Task: estimate the r2SCAN+rVV10 result for a 2D sheet of HfMoSn₂Se₈ (C2/m) (layer number N = 1) (remark: not the ground state).
Answer: density of states within about 0.2 eV of the Fermi level 0.272 states/eV per atom, spin polarisation near the Fermi level 50.73 % and largest spin moment on one atom 1.681 μB